Simulation summary

HSE gives the (1 1 0) face of HHoO [F-43m, cubic] (9.2 Å film) a maximum local spin moment of 3.946 Bohr magnetons.
HSE03 gives a (110) film of Ti3WIr2 (about 9 Å thick ({110} on the underlying cubic axes)) a calculated E_g of 0.00 eV.
HSE gives the (0 1 0) face of GaAlS3 (gallium aluminum sulfide) [Pnma, orthorhombic] (3.6 Å film) an electron affinity (EA) of 3.49 eV.
PET-OMat-S (machine-learned potential) predicts that intermetallic BaPdCuGa2 [P4/nmm, tetragonal] has a C44 of 27.85 GPa, a Voigt-Reuss-Hill Poisson ratio ν_VRH of 0.358, a longitudinal wave velocity of the polycrystalline aggregate of 3.080 km s⁻¹, an aggregate shear-wave velocity V_S of 1.448 km s⁻¹ and a Debye temperature from elastic wave velocities of 174.2 K.
r²SCAN predicts that a neutral cobalt-on-gallium antisite (9-fold site) in intermetallic Zr3Co2Ga4 [P-6, hexagonal] (27-atom cell) has an electronic DOS in a window of about ±0.4 eV centered on the Fermi energy of 0.661 states/eV per atom.
HSE gives BaFeCoP2 (barium iron cobalt phosphide) [I-4m2, tetragonal] (remark: doubtful: it includes the strain energy of another functional's geometry) an E_f of -0.53 eV/atom.
HSE12s predicts that a (001)-cut slab of molybdenum (about 8 Å thick) has an electronic DOS in a window of about ±0.2 eV centered on the Fermi energy of 0.649 states/eV per atom.
HSE predicts that manganese-site nickel in Li2MnBr5 (lithium manganese bromide) [Cm, monoclinic] (1 in 4) has a ΔE_sub of 1.63 eV.
TM gives nitrogen-site oxygen in CNTiZr [R3m, rhombohedral] (1 in 7) an electronic DOS in a window of about ±0.4 eV centered on the Fermi energy of 0.304 states/eV per atom.
HSE06+D3(BJ) gives As2Mo9Nb3S6Se16 [P321, trigonal] (middle pair) (remark: doubtful: it includes the strain energy of another functional's geometry) a pair interaction energy (negative = attractive) of 0.102 eV.
r²SCAN predicts that the (0 0 1) face of intermetallic AgCuAu2Sn2 [Immm, orthorhombic] (20.3 Å film) has a work function φ of 4.64 eV.
GGA-PBEsol gives Sc2AsPO6 [R3m] an atomic volume of 14.3 A^3/atom.
SevenNet-0 (machine-learned potential) gives As2In3P [Imm2, orthorhombic] (remark: without LO-TO splitting) an ω_max(Γ) of 288 cm⁻¹.
r²SCAN gives P4SiSnZn2 [C2, monoclinic] a harmonic mean of the directional hole effective masses of 0.258 m0 and an energy of mixing ΔE_mix (reference states: ZnSnP2 and ZnSiP2, both in space group I-42d) of 8.922 meV/atom.
r2SCAN+D3(BJ)-ATM predicts that the (11-20) surface of RbScTe2 [R-3m] (6.4 Å film) has a calculated E_g of 1.06 eV.
HSE gives the (1 0 0) face of intermetallic ScZn2Ga2 [I4/mmm, tetragonal] (7.8 Å film) (remark: doubtful: it includes the strain energy of another functional's geometry) a surface formation energy of 1.32 J/m2.